Formula, Space group, Method, Result
LaCeZn2As2O2, P4mm, r2SCAN, computed band gap 0.0 eV
K2LiCrCl6, P-3m1, r²SCAN + SOC, magnetic anisotropy constant 0.0033 MJ/m³; magnetic anisotropy energy 0.0048 meV per magnetic atom
alpha-BaHf(PO4)2, -, r2SCAN, elastic constant (C11) 75.1 GPa; elastic constant (C12) 48.9 GPa; elastic constant (C13) 29.2 GPa; elastic constant (C22) 192 GPa; elastic constant (C23) 55.7 GPa; elastic constant (C33) 115 GPa
BaNi(SO4)2, C2/m, r²SCAN+U, elastic constant (C11) 74.2 GPa; elastic constant (C12) 39.9 GPa; elastic constant (C13) 20.0 GPa; elastic constant (C22) 159 GPa; elastic constant (C23) 66.1 GPa; elastic constant (C33) 112 GPa